DFT results

1. anatase titania (space group I4_1/amd, tetragonal), nickel dopant on a titanium site, charge -2, spin 1, about D2d symmetry, nucleus: Ti with 6 O at 1.83 to 2.00 Å, 3.74 Å from the atom with the most spin, mean of 4 alike: DD-PBE0 on HSE06 geometries (remark: hardly checked against measurements for such a metal) isotropic ⁴⁷Ti hyperfine coupling a -0.34 MHz, axial ⁴⁷Ti hyperfine coupling b (A∥ = a + 2b) -0.21 MHz
2. cubic indium sesquioxide, complex formed by a titanium dopant on an indium site and an oxygen self-interstitial, charge +2, spin 1/2, on the In site with 6 O at a mean 2.19 Å, about C1 symmetry, nucleus: Ti with 7 O at 1.91 to 2.13 Å, part of the defect, 2.13 Å from the atom with the most spin: DD-PBE0 on HSE06 geometries (remark: transition-metal guests' couplings missed their lab check) isotropic ⁴⁷Ti hyperfine coupling a 1.12 MHz, axial ⁴⁷Ti hyperfine coupling b (A∥ = a + 2b) 0.26 MHz
3. wurtzite aluminum nitride, complex formed by an oxygen dopant on a nitrogen site and a titanium dopant on an aluminum site, charge -1, spin 3/2, about C1 symmetry, nucleus: Ti with 3 N at 2.06 to 2.21 Å and 1 O at 2.16 Å, part of the defect and with the most spin: DD-PBE0 on HSE06 geometries (remark: transition-metal guests' couplings missed their lab check; much of the isotropic part may be the PAW potential's error; the orbital term is left out, and may be large) isotropic ⁴⁷Ti hyperfine coupling a 8.02 MHz
4. 4H-silicon carbide, complex formed by a chlorine dopant on a carbon site and a titanium dopant on a silicon site, 4H polytype, charge +1, spin 1, on the quasi-cubic site of C and the quasi-cubic site of Si, about Cs symmetry, nucleus: Ti with 4 C at 1.96 to 2.38 Å, 1 Cl at 2.41 Å and 1 Si at 2.63 Å, part of the defect and with the most spin: DD-PBE0 on HSE06 geometries (remark: transition-metal guests' couplings missed their lab check; the ground state is unsure; much of the isotropic part may be the PAW potential's error; the orbital term is left out, and may be large) isotropic ⁴⁷Ti hyperfine coupling a 15.9 MHz
5. β-gallia (space group C2/m, monoclinic), complex formed by a fluorine dopant on an oxygen site and a titanium dopant on a gallium site, charge +1, spin 1/2, on the O site with 3 Ga at a mean 1.91 Å and the Ga site with 6 O at a mean 2.00 Å, about C1 symmetry, nucleus: Ti with 5 O at 1.95 to 2.14 Å and 1 F at 2.14 Å, part of the defect and with the most spin: PBEsol on HSE06 geometries (remark: transition-metal guests' couplings missed their lab check; much of the isotropic part may be the PAW potential's error; the orbital term is left out, and may be large) isotropic ⁴⁷Ti hyperfine coupling a 28.0 MHz
6. HZO (HfZrO4) (space group Pc, monoclinic), complex formed by a carbon dopant on an oxygen site and a titanium dopant on a hafnium site, polar orthorhombic phase, Hf and Zr in alternate (001) planes, charge -1, spin 1/2, on the O site with 2 Hf and 1 Zr at a mean 2.11 Å, about C1 symmetry, nucleus: Ti with 1 C at 1.90 Å and 6 O at 2.06 to 2.42 Å, part of the defect, 1.9 Å from the atom with the most spin: PBEsol on HSE06 geometries (remark: transition-metal guests' couplings missed their lab check; this charge is never the stable one; much of the isotropic part may be the PAW potential's error; the orbital term is left out, and may be large) isotropic ⁴⁷Ti hyperfine coupling a 3.06 MHz